amorphous InGaZnO4, O atom (bonded to 1 In and 2 Ga; 3.35 Å from the defect) at interstitial H (charge -1; as a hydroxyl; nearest metals Zn at 2.3 Å, Ga at 2.3 Å, Ga at 2.5 Å, Ga at 2.6 Å and Zn at 2.9 Å); HSE06 on r2SCAN geometries (remark: such values missed their lab check; a learned potential made the glass; it may ionize in a larger cell; metals trap two of the electrons, and in HSE06 such forms are almost never as stable as charge +1); quadrupole coupling C_Q of ¹⁷O 6.39 MHz